[r²SCAN] TcMg2LiN4 [Pna2_1]: density ρ = 3.50 g cm⁻³, signed distance to the hull of all other phases (positive above) = 8 meV atom⁻¹, atomization energy per atom = 4.49 eV per atom
[r²SCAN] BaPbGa4O8 [Imm2]: conduction-band effective mass = 1.86 m_e